[transition-state theory on HSE06-D3(BJ)//r2SCAN+rVV10 with a ωB97M-V cluster correction] α-quartz SiO2(0001) at a coverage of 9.7 F nm⁻², etch step (*O)SiF3 + *Si-F → *O-*Si + SiF4(g) (SiF4 leaving, with a neighbour's F; once the site has reacted with 1 HF), simulation box with 1.44 nm² in-plane area (remark: r2SCAN+rVV10 missed its lab check on barriers): log10 of the rate constant of crossing the barrier in s⁻¹ (25 °C) = -38.5, log10 of the rate constant of crossing the barrier in s⁻¹ (250 °C) = -17.0, log10 of the rate constant of crossing the barrier in s⁻¹ (600 °C) = -5.6